Calculated properties

Calculations on GeHf2S4Se2 (space group Cm) (-1.5% uniaxial strain along [010]) with HSE06+D3(BJ) (remark: without LO-TO splitting) yield a highest phonon wavenumber at q = 0 (without LO–TO splitting) of 373 cm^-1.